Computed values

We ran r²SCAN on the La5MgIn3 (10-10) surface (P6_3/mcm, hexagonal) and found that its r²SCAN adsorption energy E_ads of molecularly adsorbed H2O is -0.85 eV. We ran r2SCAN+rVV10 on MnAl2Si (P21/c) and found that its atomic volume is 14.8 Å^3/atom.